Simulation summary

Mg6TiO8 [Fm-3m], -1% uniaxial strain along [001] by rigid-ion Morse (force field) => lowest optical-branch frequency at the BZ center (negative for an imaginary mode) 157.0 cm⁻¹
K2BaCd2Te4 [C2/m] by MACE-MPA-0+D3(BJ) (machine-learned potential) => lowest optical-branch frequency at the BZ center (negative for an imaginary mode) 25.60 cm⁻¹